First-principles data

1. ZnO, Pt migration by the interstitial mechanism, wurtzite, charge +1, unpaired electrons: 1: RPA+ on HSE06's orbitals (remark: this method missed its lab check) activation energy for migration in the (0 0 1) plane 0.58 eV
2. BaVO3 (Pm-3m): DFT-r2SCAN V–O nearest-neighbor distance 1.97 Å, Ba–O nearest-neighbor distance 2.78 Å
3. YOBr (P4/nmm): DFT-HSE06 computed band gap energy Eg of the free-standing monolayer 6.02 eV
4. TaInTl2Cl8 (#10): r2SCAN+rVV10 energy above the hull (EAH) 111 meV/atom, atomization energy per atom 3.53 eV/atom, crystal density 4.35 g/cm³, ΔEf with SOC -1.318 eV/atom
5. Hf3Ba2O8 (#12), vacancy on the oxygen sublattice, 8j site at (0.09, 0.22, 0.89): r2SCAN with HSE06 band edges ZPL for capture of a valence-band hole (initial charge state +1) 3.37 eV, relaxation energy for hole capture in charge state +1 1.04 eV, average phonon energy ⟨ħω⟩ for hole trapping at a defect of charge +1 47 meV, lower-bound Huang-Rhys factor for capture of a hole by the defect with charge +1 22.3, classical activation barrier to radiationless hole capture at a centre of charge +1 1.30 eV, emission maximum assuming radiative hole capture by a center of charge +1 2.33 eV
6. Rh3Ca2O8(110) (#12), top layer O, then O and Ca, from the bulk band edges: DFT-HSE06 conduction band minimum below the vacuum level 4.51 eV
7. alpha-Al2O3, carbon dopant on an oxygen site adjacent to a carbon dopant on an oxygen site: PBE0 (remark: a level of C_O–C_O may be missing) E_bind (positive if bound) for C_O^{×} + C_O^{••} ⇌ (C_O–C_O)^{••} 5.72 eV, E_bind (positive if bound) for C_O^{×} + C_O^{•} ⇌ (C_O–C_O)^{•} 4.99 eV, E_bind (positive if bound) for C_O^{×} + C_O^{×} ⇌ (C_O–C_O)^{×} 3.69 eV, E_bind (positive if bound) for C_O′ + C_O^{×} ⇌ (C_O–C_O)′ 2.65 eV, E_bind (positive if bound) for C_O′ + C_O′ ⇌ (C_O–C_O)′′ 1.10 eV
8. CaZrO3 (R-3), (01-12) surface, ending in O over O and Ca: DFT-r2SCAN computed surface gap 4.50 eV
9. InPd5Se(101) (#123), top layer a half layer of Pd, then Pd and Pd: DFT-r2SCAN work function 4.56 eV
10. SnCoTh(10-10) (#189), top layer a half layer of SnCoTh, then Sn: DFT-r2SCAN work function 3.79 eV
11. Ga4SiO8 (#12), chlorine dopant on an oxygen site, Wyckoff 4i, x = 0.35, y = 0, z = 0.54, growth conditions giving the defect its lowest formation energy: r2SCAN with HSE06 band edges E_form (EF at midgap) 1.18 eV
12. HfNi2Si2 (I4/mmm), (001) surface, ending in half a plane of Hf over Si: DFT-r2SCAN mean of the two principal surface stresses (tension positive) 1.5 N/m
13. Nb5Ge(001) (#65), top layer Nb2Ge, then 3 Nb: DFT-r2SCAN work function 3.65 eV
14. NiCr2S4 (C2/m), (100) surface, ending in half a plane of Ni over S, from the bulk band edges: DFT-HSE06 conduction band minimum below the vacuum level 4.75 eV
15. BeNa2B2O5 (#15), aluminum dopant on a beryllium site: r2SCAN with HSE06 band edges E(0/+) - E_VBM 5.89 eV, E_CBM - E(0/+) 0.87 eV, E(-/0) - E_VBM 6.19 eV, E_CBM - E(-/0) 0.57 eV
16. HfScCuS4 (#74), magnesium dopant on a copper site: r2SCAN with HSE06 band edges (remark: further charges may be stable) E(0/+) - E_VBM 0.89 eV, E_CBM - E(0/+) 0.01 eV
17. MgHg3S4 (P-43m), interstitial S: r2SCAN+rVV10 with HSE06 band edges (remark: further charges may be stable) E(2+/4+) - E_VBM 0.20 eV, E_CBM - E(2+/4+) 1.17 eV, E(0/2+) - E_VBM 0.70 eV, E_CBM - E(0/2+) 0.67 eV
18. ZrBaSi2O7(100) (#14), top layer O, then O and Si: DFT-r2SCAN displacement of surface oxygen atoms away from the middle of the slab -0.11 Å
19. Zn3CdTe4 (#215), Te_i diffusion, path: the easiest: HSE06 on a learned potential's paths migration energy ΔEm 0.08 eV
20. Ta2La2SrN6(101) (#139), top layer TaN, then N: DFT-r2SCAN mean of the two principal surface stresses (tension positive) 2.4 N/m
21. CoUS3 (Pnma), neutral S vacancy, site 8d at 0.17 0.55 0.67, S-rich: DFT-r2SCAN E_form 2.05 eV
22. WBi2O6(20-1) (#12), top layer O, then O and Bi, from the bulk band edges: DFT-r2SCAN conduction band minimum below the vacuum level 4.54 eV
23. SiO2 (#154), Pd_i diffusion, α-quartz, q = 0: DFT-r2SCAN migration energy along [0 0 1] 0.06 eV, three-dimensional diffusion barrier (upper limit) 0.31 eV
24. CoMnGe (#156), dilute Sn solute: DFT-r2SCAN (remark: it replaces Ge; with a chemical potential of 0.0 eV for the replaced atom) ΔH_sol (elemental solute reference) 0.79 eV